First-principles data

Q: What does r2SCAN meta-GGA give for Pt$_5$Al (space group Cmmm)?
A: The average atomic basin volume of platinum from Bader analysis is 17.0 Å^3 and the average atomic basin volume of aluminum from Bader analysis is 4.8 Å^3.

Task: estimate the r2SCAN meta-GGA result for LiMg$_2$Ir (space group Fm$\bar{3}$m).
Answer: average atomic basin volume of lithium from Bader analysis 3.5 Å^3, average atomic basin volume of magnesium from Bader analysis 6.4 Å^3 and average atomic basin volume of iridium from Bader analysis 46.6 Å^3

Q: What does r2SCAN meta-GGA give for La$_3$BeCrS$_7$ (space group P6$_3$)?
A: The average atomic basin volume of lanthanum from Bader analysis is 21.1 Å^3, the average atomic basin volume of beryllium from Bader analysis is 2.0 Å^3, the average atomic basin volume of chromium from Bader analysis is 9.6 Å^3 and the average atomic basin volume of sulfur from Bader analysis is 27.7 Å^3.

Q: What does r2SCAN meta-GGA give for SrNiTiS$_3$ (space group P2$_1$/m)?
A: The average atomic basin volume of strontium from Bader analysis is 18.1 Å^3, the average atomic basin volume of nickel from Bader analysis is 11.7 Å^3, the average atomic basin volume of titanium from Bader analysis is 9.4 Å^3 and the average atomic basin volume of sulfur from Bader analysis is 24.8 Å^3.

Q: What does r²SCAN+U give for Mn$_2$(CO$_3$)$_3$ (space group P$\bar{1}$)?
A: The average atomic basin volume of manganese from Bader analysis is 8.1 Å^3, the average atomic basin volume of carbon from Bader analysis is 3.3 Å^3 and the average atomic basin volume of oxygen from Bader analysis is 14.8 Å^3.

Q: What does r²SCAN+rVV10 give for MgSb$_6$S$_8$I$_4$ (space group P$\bar{1}$)?
A: The average atomic basin volume of magnesium from Bader analysis is 5.9 Å^3, the average atomic basin volume of antimony from Bader analysis is 22.7 Å^3, the average atomic basin volume of sulfur from Bader analysis is 28.3 Å^3 and the average atomic basin volume of iodine from Bader analysis is 42.6 Å^3.

Q: What does r2SCAN meta-GGA give for Zr2AsN (space group P63/mmc)?
A: The average atomic basin volume of zirconium from Bader analysis is 13.1 Å^3, the average atomic basin volume of arsenic from Bader analysis is 23.7 Å^3 and the average atomic basin volume of nitrogen from Bader analysis is 13.5 Å^3.

Task: estimate the r2SCAN meta-GGA result for AuGeSi (space group Pmm2).
Answer: average atomic basin volume of gold from Bader analysis 28.5 Å^3, average atomic basin volume of germanium from Bader analysis 21.3 Å^3 and average atomic basin volume of silicon from Bader analysis 18.0 Å^3

Task: estimate the r²SCAN+rVV10 result for C$_2$H$_5$CuINS (space group P31c).
Answer: average atomic basin volume of nitrogen from Bader analysis 17.1 Å^3, average atomic basin volume of hydrogen from Bader analysis 5.1 Å^3, average atomic basin volume of copper from Bader analysis 15.3 Å^3, average atomic basin volume of carbon from Bader analysis 9.5 Å^3, average atomic basin volume of sulfur from Bader analysis 25.2 Å^3 and average atomic basin volume of iodine from Bader analysis 45.1 Å^3

Q: What does r2SCAN meta-GGA give for Hf$_4$CuZn$_3$ (space group P4/mmm)?
A: The average atomic basin volume of hafnium from Bader analysis is 16.3 Å^3, the average atomic basin volume of copper from Bader analysis is 18.0 Å^3 and the average atomic basin volume of zinc from Bader analysis is 18.7 Å^3.

Q: What does r2SCAN meta-GGA give for La$_3$NiIn$_{11}$ (space group P4/mmm)?
A: The average atomic basin volume of lanthanum from Bader analysis is 23.4 Å^3, the average atomic basin volume of nickel from Bader analysis is 16.9 Å^3 and the average atomic basin volume of indium from Bader analysis is 26.8 Å^3.

Task: estimate the r2SCAN meta-GGA result for Li$_2$HfZrIr$_2$Ge$_2$ (space group P$\bar{4}$m2).
Answer: average atomic basin volume of lithium from Bader analysis 3.1 Å^3, average atomic basin volume of hafnium from Bader analysis 14.0 Å^3, average atomic basin volume of zirconium from Bader analysis 14.0 Å^3, average atomic basin volume of iridium from Bader analysis 24.8 Å^3 and average atomic basin volume of germanium from Bader analysis 18.7 Å^3